DFT results

At the r2SCAN+rVV10 level, P6/mmm ZrB2(10-11) on Pmmn Cu3Al(100), fit 3 shows a work of separation (WoS) of 3.27 J m-2, a shortest interatomic distance across the interface of 2.21 angstrom and a V_CPD of -0.782 eV.

At the r2SCAN+rVV10 with HSE06 band edges level, the tetragonal Ba₂SnO₄(001)/rock-salt MgO(100) interface shows a valence band discontinuity ΔE_v (positive if higher in the film) of -0.330 eV and a conduction band discontinuity ΔE_c (positive if higher in the film) of -2.60 eV.

At the r2SCAN+rVV10 level, LaBN₂ (space group P1̄, #2) shows a mass density of 5.85 g/cc, a decomposition energy (negative if stable) of -13 meV/atom and a cohesive energy E_c of 6.65 eV/atom.

At the r2SCAN+rVV10 with HSE06 band edges level, the tetragonal HgI₂(001)/hexagonal MoTe₂(0001) interface shows a valence band discontinuity ΔE_v (positive if higher in the film) of -1.06 eV and a conduction band discontinuity ΔE_c (positive if higher in the film) of -0.496 eV.

Experimentally, the interface of Ge with GeO2 has a valence band offset of 3.8 eV (Ge's edge is the higher) and a conduction band offset of 0.6 eV (GeO2's edge is the higher). At the r2SCAN+rVV10 with HSE06 band edges level, the cubic Ge(100)/tetragonal GeO₂(100) interface shows a valence band discontinuity ΔE_v (positive if higher in the film) of 3.32 eV and a conduction band discontinuity ΔE_c (positive if higher in the film) of 0.244 eV.

According to r2SCAN+rVV10, Fm-3m YN(100) on Fm-3m SnTe(100) has a work of separation (WoS) of 0.757 J m-2, a shortest interatomic distance across the interface of 2.25 angstrom and an interface dipole Δ of -1.25 eV.

At the r2SCAN+rVV10 level, tetragonal ZrS(001) with a tetragonal Sn(110) overlayer, lattice match 2 shows a work of separation (WoS) of 0.794 J m-2, a shortest interatomic distance across the interface of 3.13 angstrom and a V_CPD of 1.17 eV.

According to r2SCAN+rVV10, tetragonal NiSi₃P₄(102) with a bcc K(110) overlayer (remark: this method failed a lab check: work of separation) has a work of separation (WoS) of 1.18 J m-2.